Computed values

Compound; System; Theory; Remark; Result
amorphous-phase ZrSiO₄; one triplet O2 molecule, at rest in the lowest-energy site of one cell, centered 2.52 Å from the nearest atom of the pristine glass, shortest O–O contact 2.63 Å; r2SCAN+rVV10; "a learned potential made the glass; bonds of the glass change; the search can miss sites where the gas takes an electron or reacts"; "harmonic wavenumber of the guest with the glass held still (highest mode) 1600 cm-1; harmonic wavenumber of the guest with the glass held still (2nd highest mode) 220 cm-1; harmonic wavenumber of the guest with the glass held still (3rd highest mode) 200 cm-1; harmonic wavenumber of the guest with the glass held still (4th highest mode) 130 cm-1; harmonic wavenumber of the guest with the glass held still (5th highest mode) 90 cm-1; harmonic wavenumber of the guest with the glass held still (6th highest mode) 70 cm-1"
amorphous-phase GeSe₂; one NH3 molecule, guest stationary in the most stable position of one cell, its centre 2.79 Å from the nearest atom of the empty glass, nearest guest–host pair N–Ge at 1.99 Å; r2SCAN+rVV10; "a learned potential made the glass; bonds of the glass change"; "harmonic wavenumber of the guest with the glass held still (highest mode) 3300 cm-1; harmonic wavenumber of the guest with the glass held still (2nd highest mode) 3260 cm-1; harmonic wavenumber of the guest with the glass held still (3rd highest mode) 3190 cm-1; harmonic wavenumber of the guest with the glass held still (4th highest mode) 1570 cm-1; harmonic wavenumber of the guest with the glass held still (5th highest mode) 1560 cm-1; harmonic wavenumber of the guest with the glass held still (6th highest mode) 1270 cm-1"
amorphous-phase As₂Se₃; one Ar atom, guest at the saddle point, in the migration bottleneck of one glass model, centred 2.15 Å from the nearest atom before gas insertion, tightest contact Ar to Se 3.10 Å; r2SCAN+rVV10; "a learned potential made the glass; one of the path's saddles is unconfirmed, so the barrier may be too low; a lower path may be missing; the top is approximate, as no saddle converged"; "harmonic wavenumber of the guest with the glass held still (highest mode) 160 cm-1; harmonic wavenumber of the guest with the glass held still (2nd highest mode) 130 cm-1"
B-doped silica glass with B/Si = 4/15 (simulated as Si₃₀B₈O₇₂); one H2O molecule, guest stationary in the most stable position of one cell, its centre 2.04 Å from the nearest atom of the empty glass, nearest guest–host pair O–B at 1.63 Å; r2SCAN+rVV10; the glass is a bond-switching model; "harmonic wavenumber of the guest with the glass held still (highest mode) 3550 cm-1; harmonic wavenumber of the guest with the glass held still (2nd highest mode) 3300 cm-1; harmonic wavenumber of the guest with the glass held still (3rd highest mode) 1640 cm-1; harmonic wavenumber of the guest with the glass held still (4th highest mode) 950 cm-1; harmonic wavenumber of the guest with the glass held still (5th highest mode) 870 cm-1; harmonic wavenumber of the guest with the glass held still (6th highest mode) 540 cm-1"
amorphous InGaZnO4; one N2 molecule, at one cell's bottleneck, in a ring of 4 In, 2 Zn and 6 O atoms, centred 1.84 Å from the nearest atom of the undisturbed glass, closest contact N to Zn 2.06 Å, at the transition state; r2SCAN+rVV10; "a learned potential made the glass; bonds of the glass change; a lower path may be missing"; "harmonic wavenumber of the guest with the glass held still (highest mode) 2390 cm-1; harmonic wavenumber of the guest with the glass held still (2nd highest mode) 380 cm-1; harmonic wavenumber of the guest with the glass held still (3rd highest mode) 350 cm-1; harmonic wavenumber of the guest with the glass held still (4th highest mode) 270 cm-1; harmonic wavenumber of the guest with the glass held still (5th highest mode) 200 cm-1"
amorphous SiBCN network in which 8% of the atoms are hydrogen (simulation cell Si₂₈B₂₄N₅₄C₈H₁₀); one NO molecule, guest stationary in the most stable position of one cell, its centre 2.62 Å from the nearest atom of the empty glass, nearest guest–host pair O–H at 2.24 Å; r2SCAN+rVV10; "the glass is a bond-switching model; the search can miss sites where the gas takes an electron or reacts; for the intact gas, which may also react with the glass; a structure isn't fully relaxed; another electronic state may be lower"; "harmonic wavenumber of the guest with the glass held still (highest mode) 1620 cm-1; harmonic wavenumber of the guest with the glass held still (2nd highest mode) 140 cm-1; harmonic wavenumber of the guest with the glass held still (3rd highest mode) 120 cm-1; harmonic wavenumber of the guest with the glass held still (4th highest mode) 90 cm-1; harmonic wavenumber of the guest with the glass held still (5th highest mode) 80 cm-1"
organosilicate glass (SiCOH) with CH2 as a quarter of its bridges (modelled as Si32C16O48H32); one NH3 molecule, at one cell's bottleneck, in a ring of 10 Si, 3 C and 7 O atoms, centred 2.07 Å from the nearest atom of the undisturbed glass, closest contact H to O 1.94 Å, at the transition state; r2SCAN+rVV10; the glass is a bond-switching model; "harmonic wavenumber of the guest with the glass held still (highest mode) 3590 cm-1; harmonic wavenumber of the guest with the glass held still (2nd highest mode) 3590 cm-1; harmonic wavenumber of the guest with the glass held still (3rd highest mode) 3470 cm-1; harmonic wavenumber of the guest with the glass held still (4th highest mode) 1650 cm-1; harmonic wavenumber of the guest with the glass held still (5th highest mode) 1650 cm-1; harmonic wavenumber of the guest with the glass held still (6th highest mode) 1110 cm-1"
amorphous-phase Si₂N₂O; one H2O molecule, at one cell's bottleneck, in a ring of 6 Si, 4 N and 2 O atoms, centred 1.89 Å from the nearest atom of the undisturbed glass, closest contact H to O 1.29 Å, at the transition state; r2SCAN+rVV10; "a learned potential made the glass; for the intact gas, which may also react with the glass"; "harmonic wavenumber of the guest with the glass held still (highest mode) 2960 cm-1; harmonic wavenumber of the guest with the glass held still (2nd highest mode) 2390 cm-1; harmonic wavenumber of the guest with the glass held still (3rd highest mode) 1790 cm-1; harmonic wavenumber of the guest with the glass held still (4th highest mode) 1210 cm-1; harmonic wavenumber of the guest with the glass held still (5th highest mode) 930 cm-1; harmonic wavenumber of the guest with the glass held still (6th highest mode) 760 cm-1"
amorphous-phase Ga₂O₃; one triplet O2 molecule, guest at the saddle point, in the migration bottleneck of one glass model, centred 1.44 Å from the nearest atom before gas insertion, tightest contact O to Ga 2.16 Å; r2SCAN+rVV10; "a learned potential made the glass; bonds of the glass change; the search can miss sites where the gas takes an electron or reacts; the gas only turns or shifts at the saddle; the gas is partly an ion, which semilocal DFT favours; some of the gas's spin passes to the glass; the barrier is only a lower bound for its path; a lower path may be missing"; "harmonic wavenumber of the guest with the glass held still (highest mode) 1270 cm-1; harmonic wavenumber of the guest with the glass held still (2nd highest mode) 410 cm-1; harmonic wavenumber of the guest with the glass held still (3rd highest mode) 300 cm-1; harmonic wavenumber of the guest with the glass held still (4th highest mode) 230 cm-1; harmonic wavenumber of the guest with the glass held still (5th highest mode) 200 cm-1"
amorphous Si₅₂N₅₆H₁₆ (a model of Si-rich SiN:H at 13 at.% H concentration); one NH3 molecule, guest stationary in the most stable position of one cell, its centre 2.31 Å from the nearest atom of the empty glass, nearest guest–host pair N–Si at 1.99 Å; r2SCAN+rVV10; "the glass is a bond-switching model; for the intact gas, which may also react with the glass"; "harmonic wavenumber of the guest with the glass held still (highest mode) 3500 cm-1; harmonic wavenumber of the guest with the glass held still (2nd highest mode) 3440 cm-1; harmonic wavenumber of the guest with the glass held still (3rd highest mode) 3300 cm-1; harmonic wavenumber of the guest with the glass held still (4th highest mode) 1630 cm-1; harmonic wavenumber of the guest with the glass held still (5th highest mode) 1580 cm-1; harmonic wavenumber of the guest with the glass held still (6th highest mode) 1280 cm-1"
amorphous MgSiO3; one Kr atom, at one cell's lowest site, centred 2.23 Å from the nearest atom of the undisturbed glass, closest contact Kr to O 2.92 Å, at rest; r2SCAN+rVV10; "a learned potential made the glass; bonds of the glass change"; "harmonic wavenumber of the guest with the glass held still (highest mode) 120 cm-1; harmonic wavenumber of the guest with the glass held still (2nd highest mode) 100 cm-1; harmonic wavenumber of the guest with the glass held still (3rd highest mode) 50 cm-1"
amorphous-phase Sc₂O₃; one triplet O2 molecule, guest at the saddle point, in the migration bottleneck of one glass model, centred 1.57 Å from the nearest atom before gas insertion, tightest contact O to Sc 2.22 Å; r2SCAN+rVV10; "a learned potential made the glass; bonds of the glass change; the search can miss sites where the gas takes an electron or reacts; for the intact gas, which may also react with the glass; what the saddle joins is unconfirmed; the gas is partly an ion, which semilocal DFT favours; some of the gas's spin passes to the glass; a lower path may be missing; the top is approximate, as no saddle converged"; "harmonic wavenumber of the guest with the glass held still (highest mode) 1000 cm-1; harmonic wavenumber of the guest with the glass held still (2nd highest mode) 420 cm-1; harmonic wavenumber of the guest with the glass held still (3rd highest mode) 340 cm-1; harmonic wavenumber of the guest with the glass held still (4th highest mode) 300 cm-1; harmonic wavenumber of the guest with the glass held still (5th highest mode) 250 cm-1"
amorphous-phase GeS₂; one CH4 molecule, guest at the saddle point, in the migration bottleneck of one glass model, centred 2.28 Å from the nearest atom before gas insertion, tightest contact H to S 2.67 Å; r2SCAN+rVV10; "a learned potential made the glass; what the saddle joins is unconfirmed; the barrier is only a lower bound for its path; one of the path's saddles is unconfirmed, so the barrier may be too low"; "harmonic wavenumber of the guest with the glass held still (highest mode) 3170 cm-1; harmonic wavenumber of the guest with the glass held still (2nd highest mode) 3150 cm-1; harmonic wavenumber of the guest with the glass held still (3rd highest mode) 3130 cm-1; harmonic wavenumber of the guest with the glass held still (4th highest mode) 3020 cm-1; harmonic wavenumber of the guest with the glass held still (5th highest mode) 1530 cm-1; harmonic wavenumber of the guest with the glass held still (6th highest mode) 1520 cm-1"
amorphous-phase La₂Si₂O₇; one H2O molecule, guest at the saddle point, in the migration bottleneck of one glass model, centred 1.57 Å from the nearest atom before gas insertion, tightest contact H to O 1.39 Å; r2SCAN+rVV10; "a learned potential made the glass; bonds of the glass change; for the intact gas, which may also react with the glass; what the saddle joins is unconfirmed; the barrier is only a lower bound for its path; a lower path may be missing"; "harmonic wavenumber of the guest with the glass held still (highest mode) 2980 cm-1; harmonic wavenumber of the guest with the glass held still (2nd highest mode) 2250 cm-1; harmonic wavenumber of the guest with the glass held still (3rd highest mode) 1600 cm-1; harmonic wavenumber of the guest with the glass held still (4th highest mode) 1330 cm-1; harmonic wavenumber of the guest with the glass held still (5th highest mode) 1060 cm-1; harmonic wavenumber of the guest with the glass held still (6th highest mode) 800 cm-1"
amorphous-phase SnO₂; one Ne atom, guest stationary in the most stable position of one cell, its centre 1.88 Å from the nearest atom of the empty glass, nearest guest–host pair Ne–O at 2.38 Å; r2SCAN+rVV10; a learned potential made the glass; "harmonic wavenumber of the guest with the glass held still (highest mode) 290 cm-1; harmonic wavenumber of the guest with the glass held still (2nd highest mode) 190 cm-1; harmonic wavenumber of the guest with the glass held still (3rd highest mode) 130 cm-1"
amorphous-phase TiSi₂O₆; one CH4 molecule, at one cell's bottleneck, in a ring of 2 Ti, 5 Si and 7 O atoms, centred 1.8 Å from the nearest atom of the undisturbed glass, closest contact H to O 1.99 Å, at the transition state; r2SCAN+rVV10; "a learned potential made the glass; bonds of the glass change; a lower path may be missing"; "harmonic wavenumber of the guest with the glass held still (highest mode) 3360 cm-1; harmonic wavenumber of the guest with the glass held still (2nd highest mode) 3160 cm-1; harmonic wavenumber of the guest with the glass held still (3rd highest mode) 3120 cm-1; harmonic wavenumber of the guest with the glass held still (4th highest mode) 2990 cm-1; harmonic wavenumber of the guest with the glass held still (5th highest mode) 1590 cm-1; harmonic wavenumber of the guest with the glass held still (6th highest mode) 1520 cm-1"
amorphous-phase TiO₂; one triplet O2 molecule, at rest in the lowest-energy site of one cell, centered 2.29 Å from the nearest atom of the pristine glass, shortest O–O contact 2.48 Å; r2SCAN+rVV10; "a learned potential made the glass; bonds of the glass change; the search can miss sites where the gas takes an electron or reacts"; "harmonic wavenumber of the guest with the glass held still (highest mode) 1590 cm-1; harmonic wavenumber of the guest with the glass held still (2nd highest mode) 270 cm-1; harmonic wavenumber of the guest with the glass held still (3rd highest mode) 250 cm-1; harmonic wavenumber of the guest with the glass held still (4th highest mode) 210 cm-1; harmonic wavenumber of the guest with the glass held still (5th highest mode) 150 cm-1; harmonic wavenumber of the guest with the glass held still (6th highest mode) 130 cm-1"
amorphous GeO2; one Ar atom, at one cell's bottleneck, in a ring of 7 Ge and 7 O atoms, centred 2.36 Å from the nearest atom of the undisturbed glass, closest contact Ar to O 2.77 Å, at the transition state; r2SCAN+rVV10; a learned potential made the glass; "harmonic wavenumber of the guest with the glass held still (highest mode) 200 cm-1; harmonic wavenumber of the guest with the glass held still (2nd highest mode) 120 cm-1"